First-principles data

Within PBE0-D3(BJ)//ωB97X-D3(BJ), the reactant complex of the gas-phase reaction MoO2(acac)2 + cyclo[NHSiH2NHSiH2] → MoO2(NHSiH2NHSiH2OC(CH3)(CHC(O)(CH3)))(acac) (singlet; second reactant: a molecular model of a silazane ring of two Si; surface modeled: silicon nitride; acac: acetylacetonate) (remark: not checked against measurements; a structure keeps a stray imaginary mode) is found to have a relative enthalpy at 298 K (vs. separated reactants) of -34.8 kJ mol⁻¹. the reactant complex of the gas-phase oxidative addition Rh(Me-amd)(CO)2 + SiH2Cl2 → RhH(Me-amd)(SiHCl2)(CO)2 (singlet; Me-amd: N,N'-dimethylacetamidinate) was studied in PW6B95-D3(BJ)//ωB97X-D3(BJ) (remark: not checked against measurements), where its relative enthalpy at 298 K (vs. separated reactants) equals -28.0 kJ mol⁻¹. Within r2SCAN-D4//ωB97X-D3(BJ), the gas-phase product complex Sn(N(CH3)2)3(NH2NH)·HN(CH3)2 from the protonolysis Sn(N(CH3)2)4 + N2H4 (singlet) (remark: not checked against measurements) is found to have a relative enthalpy at 298 K (vs. separated reactants) of -46.1 kJ mol⁻¹. Within PW6B95-D3(BJ)//ωB97X-D3(BJ), the prereaction complex for gas-phase formation of MoOClF3 and HCl from MoOCl2F2 and HF by protonolysis (singlet) (remark: not checked against measurements) is found to have a relative enthalpy at 298 K (vs. separated reactants) of -26.4 kJ mol⁻¹. the pre-reactive complex of the abstraction RuF5 + CH3 → RuF4 + CH3F in the gas phase (quintet) was studied in PW6B95-D3(BJ)//ωB97X-D3(BJ) (remark: not checked against measurements), where its relative enthalpy at 298 K (vs. separated reactants) equals -96.4 kJ mol⁻¹. the reactant complex of the gas-phase oxidative addition MoCp2 + N2H4 → Mo(NH2)2Cp2 (triplet) was studied in r2SCAN-D4//ωB97X-D3(BJ) (remark: not checked against measurements), where its relative enthalpy at 298 K (vs. separated reactants) equals -15.6 kJ mol⁻¹. the reactant complex of the gas-phase abstraction MoHCp(CO)3 + NH2 → MoCp(CO)3 + NH3 (doublet) was studied in r2SCAN-D4//ωB97X-D3(BJ) (remark: not checked against measurements), where its relative enthalpy at 298 K (vs. separated reactants) equals -11.8 kJ mol⁻¹. the reactant complex of the gas-phase protolysis NiCp2 + CH3SH → Ni(CH3S)Cp + CpH (triplet) was studied in PW6B95-D3(BJ)//ωB97X-D3(BJ) (remark: not checked against measurements), where its relative enthalpy at 298 K (vs. separated reactants) equals -10.6 kJ mol⁻¹. Within PBE0-D3(BJ)//ωB97X-D3(BJ), an intermediate of the gas-phase ligand exchange W(CH3)Cl4 + Al(CH3)3 → W(CH3)2Cl3 + Al(CH3)2Cl (doublet, with both the old and the new bonds) (remark: not checked against measurements; strong spin-orbit coupling is left out) is found to have a relative enthalpy at 298 K (vs. separated reactants) of -83.7 kJ mol⁻¹. the reactant complex of the gas-phase protolysis Sc(Me-amd)3 + CH3OH → Sc(Me-amd)2(CH3O) + HMe-amd (singlet; HMe-amd: N,N'-dimethylacetamidine, Me-amd: N,N'-dimethylacetamidinate) was studied in PBE0-D3(BJ)//ωB97X-D3(BJ) (remark: not checked against measurements), where its relative enthalpy at 298 K (vs. separated reactants) equals -47.7 kJ mol⁻¹. Within ωB97M-V//ωB97X-D3(BJ), the pre-reaction complex of the gas-phase oxidative addition RuH2(PF3)3 + SiH2Cl2 → RuH2(SiH2Cl)Cl(PF3)3 (singlet) (remark: not checked against measurements) is found to have a relative enthalpy at 298 K (vs. separated reactants) of -118.6 kJ mol⁻¹. Within r2SCAN-D4//ωB97X-D3(BJ), an intermediate in the insertion channel leading to Zr(SiF3)F3 in the gas-phase ZrF4 + SiF2 reaction (singlet, with both the old and the new bonds) (remark: not checked against measurements) is found to have a relative enthalpy at 298 K (vs. separated reactants) of -82.1 kJ mol⁻¹. Within ωB97M-V//ωB97X-D3(BJ), the exit-channel complex of the gas-phase TiI4 + Ga(CH3)3 → Ti(CH3)I3 + Ga(CH3)2I ligand exchange (singlet) (remark: not checked against measurements) is found to have a relative enthalpy at 298 K (vs. separated reactants) of -52.7 kJ mol⁻¹. Within r2SCAN-D4//ωB97X-D3(BJ), the product complex (PC) for the abstraction Al(C2H5)3(g) + O(g) → Al(C2H4)(C2H5)2(g) + OH(g) (triplet) (remark: not checked against measurements) is found to have a relative enthalpy at 298 K (vs. separated reactants) of -329.8 kJ mol⁻¹. an intermediate complex in the gas-phase protolytic reaction between RuCl2(CO)3 and N2H4 forming Ru(NH2NH)Cl(CO)3 and HCl (singlet, whose only reacting bonds are the old H-N and the new Ru-N) was studied in PW6B95-D3(BJ)//ωB97X-D3(BJ) (remark: not checked against measurements), where its relative enthalpy at 298 K (vs. separated reactants) equals -103.4 kJ mol⁻¹. Within PBE0-D3(BJ)//ωB97X-D3(BJ), the reactant complex of the gas-phase protolysis Pt(MeCp)(CH3)2F + HF → Pt(MeCp)(CH3)F2 + CH4 (singlet) (remark: not checked against measurements) is found to have a relative enthalpy at 298 K (vs. separated reactants) of -68.7 kJ mol⁻¹. Within ωB97M-V//ωB97X-D3(BJ), the reactant complex of the gas-phase protolysis Pt(CH3)(NH2)2Cp + NH3 → Pt(NH2)3Cp + CH4 (singlet) (remark: not checked against measurements) is found to have a relative enthalpy at 298 K (vs. separated reactants) of -35.0 kJ mol⁻¹. Within PBE0-D3(BJ)//ωB97X-D3(BJ), an intermediate of the gas-phase ligand exchange Ir(Me-amd)(CO)2 + SiH3N(CH3)2 → Ir(N(CH3)2)(CO)2 + SiH3N(C(CH3)(NCH3))(CH3) (singlet, with both the old and the new bonds; Me-amd: N,N'-dimethylacetamidinate) (remark: not checked against measurements) is found to have a relative enthalpy at 298 K (vs. separated reactants) of -9.3 kJ mol⁻¹. the product complex of the gas-phase abstraction Cu(P(CH3)3)(acac) + O → Cu(P(CH2)(CH3)2)(acac) + OH (triplet; acac: acetylacetonate) was studied in r2SCAN-D4//ωB97X-D3(BJ) (remark: not checked against measurements), where its relative enthalpy at 298 K (vs. separated reactants) equals -236.8 kJ mol⁻¹. the product complex of the gas-phase ligand exchange TiF4 + In(CH3)3 → Ti(CH3)F3 + In(CH3)2F (singlet) was studied in PW6B95-D3(BJ)//ωB97X-D3(BJ) (remark: not checked against measurements), where its relative enthalpy at 298 K (vs. separated reactants) equals -63.4 kJ mol⁻¹. the reactant complex of the gas-phase ligand exchange Ru(acac)2(CO)2 + BH3 → RuH(acac)(CO)2 + BH2OC(CH3)(CHC(CH3)(O)) (singlet; acac: acetylacetonate) was studied in PBE0-D3(BJ)//ωB97X-D3(BJ) (remark: not checked against measurements), where its relative enthalpy at 298 K (vs. separated reactants) equals -71.6 kJ mol⁻¹. the reactant complex of the gas-phase ligand exchange RuO(CH3)2F2 + Al(CH3)3 → RuO(CH3)3F + Al(CH3)2F (singlet) was studied in PW6B95-D3(BJ)//ωB97X-D3(BJ) (remark: not checked against measurements), where its relative enthalpy at 298 K (vs. separated reactants) equals -56.6 kJ mol⁻¹. the product complex of the gas-phase abstraction Ni(tmeda)Cl2 + Cl → Ni(CH3N(CH3)CH2CHN(CH3)CH3)Cl2 + HCl (doublet; tmeda: tetramethylethylenediamine) was studied in PW6B95-D3(BJ)//ωB97X-D3(BJ) (remark: not checked against measurements; spin-contaminated), where its relative enthalpy at 298 K (vs. separated reactants) equals -115.7 kJ mol⁻¹. Within r2SCAN-D4//ωB97X-D3(BJ), the pre-reaction complex of the gas-phase oxidative addition RhCl(CO)2 + SiHCl3 → RhH(SiCl3)Cl(CO)2 (singlet) (remark: not checked against measurements) is found to have a relative enthalpy at 298 K (vs. separated reactants) of -57.2 kJ mol⁻¹.